Calculated properties

Task: estimate the MS1 result for AlCr4Mo (F-43m, #216).
Answer: cell volume per atom 12.5 Å3/atom